Computed values

baddeleyite-type hafnium dioxide, technetium incorporated on the hafnium sublattice, μ_tot(q = -2) = 1 μB, μ_tot(q = -3) = 0 μB by HISS (remark: one charge is never the lowest (negative U); a lower electronic state was found; such values missed their lab check) -> relaxation energy (charge -2, from the geometry of charge -3) 1.72 eV, relaxation energy (charge -3, from the geometry of charge -2) 1.32 eV
β-Si₃N₄ [P6₃/m], Ir_Si center, net spin moment: 0 μB for charge -3, 1 μB for charge -4 by HISS (remark: a lower electronic state was found; an unsure charge correction; such values missed their lab check) -> relaxation energy (charge -3, from the geometry of charge -4) 1.39 eV, Huang Rhys factor (charge -3, from the geometry of charge -4) 45, effective phonon energy (charge -3, along the -3/-4 configuration coordinate) 27 meV, relaxation energy (charge -4, from the geometry of charge -3) 1.14 eV, Huang Rhys factor (charge -4, from the geometry of charge -3) 38, effective phonon energy (charge -4, along the -3/-4 configuration coordinate) 25 meV
4H-SiC, Cu_Si center, hexagonal Si site, spin moment 1 μB in charge state -2 and 0 μB in charge state -3 by HSE06 (remark: such values missed their lab check) -> relaxation energy (charge -2, from the geometry of charge -3) 0.26 eV, Huang Rhys factor (charge -2, from the geometry of charge -3) 3.1, effective phonon energy (charge -2, along the -2/-3 configuration coordinate) 71 meV, relaxation energy (charge -3, from the geometry of charge -2) 0.26 eV, Huang Rhys factor (charge -3, from the geometry of charge -2) 3.1, effective phonon energy (charge -3, along the -2/-3 configuration coordinate) 73 meV
Si, Zn_Si–B_Si, net spin moment: 0 μB for charge -1, 1 μB for charge -2 by DD-r²SCAN (remark: the pair isn't bound at some charges; such values missed their lab check) -> relaxation energy (charge -1, from the geometry of charge -2) 0.23 eV, Huang Rhys factor (charge -1, from the geometry of charge -2) 17, effective phonon energy (charge -1, along the -1/-2 configuration coordinate) 14 meV, relaxation energy (charge -2, from the geometry of charge -1) 0.26 eV, Huang Rhys factor (charge -2, from the geometry of charge -1) 15, effective phonon energy (charge -2, along the -1/-2 configuration coordinate) 17 meV
GaN, Hᵢ–Ge_Ga, total spin moment of 0 μB in the +2 charge state and 1 μB in the +1 charge state, with a metastable structure in the +2 charge state by DD-r²SCAN (remark: one charge is never the lowest (negative U); the pair isn't bound at some charges; such values missed their lab check) -> relaxation energy (charge +2, from the geometry of charge +1) 1.34 eV, Huang Rhys factor (charge +2, from the geometry of charge +1) 44, effective phonon energy (charge +2, along the +2/+1 configuration coordinate) 28 meV, effective phonon energy (charge +1, along the +2/+1 configuration coordinate) 29 meV, emission width at 0 K (hole capture at charge +1) 0.40 eV
quartz (SiO₂) [P3₂21], F_O center, net spin moment: 0 μB for charge +1, 1 μB for charge 0 by DD-r²SCAN (remark: one charge is never the lowest (negative U); such values missed their lab check) -> relaxation energy (charge +1, from the geometry of charge 0) 3.44 eV
alpha-Al₂O₃, Rh_Al center, net spin moment: 2 μB for charge -2, 1 μB for charge -3 by HSE06 (remark: one charge is never the lowest (negative U); from an extrapolated curve; such values missed their lab check) -> relaxation energy (charge -3, from the geometry of charge -2) 2.16 eV
monoclinic ZrO₂ [P2₁/c], S_O center, 3-coordinate O site, mean O–Zr bond length 2.09 Å, spin-only moments 0 μB (charge +4) and 1 μB (charge +3) by HISS (remark: it has rearranged away from the named sites; one charge is never the lowest (negative U); a lower electronic state was found; such values missed their lab check) -> relaxation energy (charge +4, from the geometry of charge +3) 3.27 eV, relaxation energy (charge +3, from the geometry of charge +4) 1.79 eV
InGaZnO₄ [P2/m], V_Zn center, cation-ordered structure, total magnetic moment 1 μB for q = -1 and 0 μB for q = -2 by HISS (remark: one charge is never the lowest (negative U); such values missed their lab check) -> relaxation energy (charge -1, from the geometry of charge -2) 1.18 eV, Huang Rhys factor (charge -1, from the geometry of charge -2) 34, effective phonon energy (charge -1, along the -1/-2 configuration coordinate) 30 meV, relaxation energy (charge -2, from the geometry of charge -1) 1.32 eV, Huang Rhys factor (charge -2, from the geometry of charge -1) 34, effective phonon energy (charge -2, along the -1/-2 configuration coordinate) 35 meV